Simulation summary

AgIn$_3$Sb$_2$Te$_2$ in #115, +3% biaxial strain in the (001) plane, other dimensions held
functional: r2SCAN meta-GGA
lowest zone-center optical phonon frequency (negative if imaginary): 32.22 cm⁻¹

Ni2GeO4 in Fd-3m, -1% biaxial strain in the (001) plane
functional: HSE06 hybrid DFT
lowest zone-center optical phonon frequency (negative if imaginary): 166.0 cm⁻¹

Cs$_2$IrNaO$_6$ in #225
functional: DFT (PBEsol)
lowest zone-center optical phonon frequency (negative if imaginary): 80.20 cm⁻¹
lattice thermal conductivity at room temperature, averaged over x, y and z: 2.038 W/m-K
directionally averaged lattice thermal conductivity at room temperature without isotope scattering: 2.040 W/m-K

AlMoPtTi in #47
functional: DFT (PBEsol)
lowest zone-center optical phonon frequency (negative if imaginary): 111.1 cm⁻¹
λ$_e$-ph: 0.796
mean free path l$_e$ of conduction electrons at room temperature: 2.697 nm

AlB$_2$GaP$_4$ in #38
functional: DFT (PBEsol)
lowest zone-center optical phonon frequency (negative if imaginary): 101.7 cm⁻¹

GaNbRu$_3$Ti in #38, -3% uniaxial strain along [001]
functional: PET-OMat-S (machine-learned potential)
lowest zone-center optical phonon frequency (negative if imaginary): 127.5 cm⁻¹

ClISn in #62
functional: r2SCAN+rVV10
lowest zone-center optical phonon frequency (negative if imaginary): 21.16 cm⁻¹

alpha′-Ag$_3$In
functional: DFT-LDA
lowest zone-center optical phonon frequency (negative if imaginary): 100.4 cm⁻¹